First-principles data

[r2SCAN] CuZn2InS4 (I-4): formation energy from the elements = -0.81 eV/atom
[r2SCAN] La4OsSi (lanthanum osmium silicide) (C2/c, #15): shear modulus of elasticity = 19 GPa, elastic modulus (E) = 49 GPa
[r2SCAN+rVV10] wurtz-stannite Ag2CdGeS4: vertical energy gap from the conduction band edge to the next band up = 1.24 eV, smallest separation ΔE_min to the next band for near-edge hole states = 0.01 eV, mh* along the lightest direction = 0.39 m₀, effective hole mass mh* along the direction of largest mass = 2.19 m₀, depth of the highest opposite-spin valence state below the valence band maximum = 0.00 eV, energy separation to the next band at the valence band maximum = 0.06 eV
[HSEsol] BaS2 (C2/c): calculated minimum direct energy gap = 2.66 eV, density = 3.90 g cm⁻³, formation energy with respect to competing phases = -13 meV/atom [experimental value: density = 3.84 g/cm³ (YbS2 type, single crystal, X-ray density, X-ray diffraction)]
[r2SCAN] Y4HfN4 (I4/m): bulk modulus = 143 GPa
[r2SCAN] 6H-perovskite Ba3NiIr2O9: volume per atom = 13.6 Å³ per atom
[HSE06] ordered In1.5Ga0.5O3 (R3, #146): calculated minimum direct energy gap = 3.08 eV
[HSE06] Zn3BeS4 (zinc beryllium sulfide) (R3m, #160): calculated minimum direct energy gap = 3.75 eV, density = 3.73 g cm⁻³, formation energy with respect to competing phases = 45 meV/atom
[r2SCAN] ordered Ga0.2Al0.8Sb (Imm2, #44): average electron effective mass = 0.22 m₀
[r2SCAN] Sc3Hf2Sb3 (scandium hafnium antimonide) (P6_3/mcm, #193): bulk modulus = 96 GPa
[r2SCAN] barium cuprate (Cmcm, #63), (001) slab: surface energy = 0.76 J/m2
[r2SCAN+rVV10] Na2(O2)Br (C2/c, #15): volume per atom = 18.0 Å³ per atom
[r2SCAN+rVV10] Cd2AsI (I-42d, #122): formation energy from the elements = -0.35 eV/atom
[r2SCAN] potassium tetrasilicate (P-1, #2): bulk modulus = 24 GPa
[r2SCAN] CdSnGeAsP (P1, #1), (011) slab: surface energy = 0.50 J/m2
[r2SCAN] terbium chromate(V) (I4_1/amd, #141): density = 5.73 g cm⁻³, formation energy with respect to competing phases = -19 meV/atom
[r2SCAN] holmium chromite (Pnma, #62): r2SCAN BTE mean free path Λ50 at 50% thermal conductivity accumulation at 300 K = 87.1 nm, 4ph scattering rate Γ_4ph normalised by the total rate for heat-carrying modes at 300 K (BTE with r2SCAN force constants) = 9.2 %
[r2SCAN] LiAg6F12 (lithium silver fluoride) (P-1, #2): bulk modulus = 49 GPa
[r2SCAN] cristobalite-type boron arsenate: a-axis lattice thermal conductivity at 300 K (r2SCAN, phonon BTE) = 42.59 W/m·K, lattice thermal conductivity along the b axis at 300 K (BTE, r2SCAN) = 42.59 W/m·K, lattice contribution to the c-axis thermal conductivity at 300 K from Boltzmann transport theory at the r2SCAN level = 35.66 W/m·K, r2SCAN BTE mean free path Λ50 at 50% thermal conductivity accumulation at 300 K = 77.8 nm, average LTC at 300 K excluding isotope scattering, from r2SCAN Boltzmann transport calculations = 40.38 W/m·K, 4ph scattering rate Γ_4ph normalised by the total rate for heat-carrying modes at 300 K (BTE with r2SCAN force constants) = 10.8 %
[Boltzmann equation in r2SCAN+rVV10] chalcopyrite silver indium telluride: wave-like tunneling fraction of the lattice thermal conductivity at 300 K from the Boltzmann transport equation with r2SCAN = 5.80 %, r2SCAN Boltzmann-transport lattice thermal conductivity anisotropy (highest/lowest direction) at 300 K = 1.11, lowest directional κL at 300 K (r2SCAN, phonon BTE) = 1.53 W/m·K, mean fractional phonon linewidth at T = 300 K from r²SCAN Boltzmann transport calculations = 5.02 %, average lattice thermal conductivity at 300 K (r2SCAN+rVV10) = 1.58 W/m·K [experimental value: thermal conductivity = 1.5 W/(m K) (chalcopyrite)]
[r2SCAN] ordered Mg0.5Cd0.5Te (R3m, #160), (11-20) slab: surface energy = 0.33 J/m2
[r2SCAN] HfTaAlC (hafnium tantalum aluminum carbide) (P6_3mc, #186): logarithmic average phonon frequency ω_log in r2SCAN = 22.8 meV, r2SCAN-calculated λ × mean-squared phonon energy = 336 meV²
[r2SCAN] Sm-Pd-In compound Sm2Pd2In (P4/mbm, #127): bulk modulus = 88 GPa
[r2SCAN+rVV10] Cu2ZnGeTe4 (I-4, #82), (110) slab: surface energy = 0.54 J/m2